At the DFT-PBE level, TiYO3 in P3m1 shows a net magnetization of 0.20 Bohr magnetons per atom. As measured, TiYO3 (phase not stated) has a saturation moment per atom of 0.168 μB (single crystal, 4.2 K). At the WC level, cubic MnCoAgSn in F-43m (under uniaxial strain of +1.6% in the [111] direction, other dimensions fixed) shows a net magnetization of 1.06 Bohr magnetons per atom. At the DFT (LDA) level, tetragonal MnLaYO4 in I4mm (using the MgLaYO4 cell parameters) shows a net magnetization of 0.57 Bohr magnetons per atom. At the DFT-PBE level, orthorhombic Lu5Cr2B2C5 in Cmmm shows a net magnetization of 0.00 Bohr magnetons per atom.